Calculated properties

| Formula | Space group | System | Theory | Result |
|---|---|---|---|---|
| Co2PtNi8 | C2/m | - | DFT-r2SCAN | density of states within about 0.4 eV of the Fermi level 1.028 states/eV per atom; spin polarisation near the Fermi level -71.93 %; largest spin moment on one atom 2.015 μB |
| Nb2Pd | Fmmm | Ti incorporated on the Nb sublattice, 1/18 substitution | DFT-r2SCAN | density of states within about 0.4 eV of the Fermi level 0.760 states/eV per atom |